First-principles data

formula & symmetry & functional & remark & total energy with respect to the Pbca structure [meV per atom] \\
\hline
AuSi2 & I4/mmm & optB88-vdW & doubtful: it includes the strain energy of another functional's geometry & 344.7 \\